DFT results

compound, symmetry, system, functional, remark, result
tetragonal dihafnium nitride, "P42/mnm, tetragonal", "biaxially strained by +2.25% in the (001) plane, cell otherwise fixed", PBEsol, -, theoretical energy gap 0.00 eV
cubic barium selenide, "Fm-3m, cubic", using the BaS cell parameters, r2SCAN, -, "⟨d_NN⟩ 3.226 Å; ⟨d_NN⟩ (Se site, 6-fold coordination) 3.226 Å"
trigonal Zn6S5Se, "P3m1, trigonal", +0.75% (0001) biaxial strain, PBEsol, -, direction-averaged hole mass m_h (harmonic mean) 0.404 m_0; elastic strain energy 0.873 meV per atom; mean in-plane stress σ_∥ (positive = tensile) 1.133 GPa
cubic ordered Ba0.5Sr0.5Zr0.5Ti0.5O3, "F-43m, cubic", -1% (001) biaxial strain, PBE, -, elastic strain energy 2.940 meV per atom; mean in-plane stress σ_∥ (positive = tensile) -3.524 GPa
KTlCrO3, Cmcm, -, r2SCAN, -, largest atomic spin magnetic moment 1.920 μB
tin dioxide, -, 2D slab, r2SCAN, -, lowest ω_opt(Γ) (< 0 if imaginary) 412.9 1/cm
orthorhombic V3Mn, "Cmmm, orthorhombic", uniaxially strained by -1.2% along [001], r2SCAN, -, N(E) within ~0.2 eV of E_F 0.913 states/eV per atom
tetragonal CsTiICl2, "P4/mmm, tetragonal", -, revPBE, -, volume per atom 33.6 Å³ per atom
rhombohedral AuLi4, "R-3m, rhombohedral", -, PBEsol, -, N(E) within ~0.2 eV of E_F 0.392 states/eV per atom
Cr3Mn3Ir2, P-6m2, -, r2SCAN+rVV10, -, volume per atom 11.7 Å³ per atom
monoclinic Mo3NbO8, "P2/m, monoclinic", -, PBE, doubtful, largest atomic spin magnetic moment 1.212 μB
rhombohedral BaSn3O6, "R3m, rhombohedral", -, MACE-MPA-0 (machine-learned potential), -, volume per atom 15.5 Å³ per atom
tetragonal Al5InN6, "P4/mmm, tetragonal", -, MS2, doubtful: it includes the strain energy of another functional's geometry, E_form -0.94 eV per atom
marcasite-type ruthenium diarsenide, "Pnnm, orthorhombic", at 4 GPa, PBEsol, -, lowest ω_opt(Γ) (< 0 if imaginary) 130.4 1/cm
tetragonal ordered Li3OCl0.5Br0.5, "P4/mmm, tetragonal", -1% (001) biaxial strain, PBEsol, -, lowest ω_opt(Γ) (< 0 if imaginary) 114.8 1/cm
tetragonal SrPbTi2O6, "I-42m, tetragonal", -, PBE, -, theoretical smallest valence-to-conduction band gap at the same k-point 1.930 eV
monoclinic GeSiN2O, "Cm, monoclinic", -1.6% (100) biaxial strain, PET-MAD-S 1.6+D3(BJ) (machine-learned potential), -, elastic strain energy 5.706 meV per atom; mean in-plane stress σ_∥ (positive = tensile) -4.536 GPa
cubic rubidium hydride, "Fm-3m, cubic", using the KH cell parameters, PBE, -, m_e* 0.45 m_0
tetragonal Ag6InSn, "P4/mmm, tetragonal", +3% (001) biaxial strain, PBEsol, -, N(E) within ~0.2 eV of E_F 0.315 states/eV per atom
HfSnS2Se2, Pm, -, PET-OMAD-S+D3(BJ) (machine-learned potential), -, volume per atom 22.2 Å³ per atom
trigonal ordered In0.75Sc0.25N, "P3m1, trigonal", -, SevenNet-l3i5 (machine-learned potential), -, polycrystalline shear modulus in the Voigt-Reuss-Hill approximation 46.22 GPa; isotropic Young's modulus in the Voigt–Reuss–Hill (VRH) scheme 123.3 GPa; second-order elastic constant C11 197.3 GPa; second-order elastic constant C12 104.3 GPa; second-order elastic constant C13 84.58 GPa; second-order elastic constant C33 176.9 GPa
GeSi4, Cm, on the lattice of SnSi4, PBE, -, "⟨d_NN⟩ 2.449 Å; ⟨d_NN⟩ (Ge site, 4-fold coordination) 2.495 Å"
orthorhombic Fe4PtPdNi2, "Pmm2, orthorhombic", -, PBEsol, -, theoretical energy gap 0.00 eV
tetragonal ordered Si0.5Sn0.5, "I-4m2, tetragonal", at 1.5 GPa, PET-OMat-S (machine-learned potential), -, volume per atom 21.5 Å³ per atom